First-principles data

compound  space group  case  theory  volume [Å³/atom]
Ti6C5S  C2/m, No. 12  at 3 GPa  CHGNet 0.3.0 (machine-learned potential)  11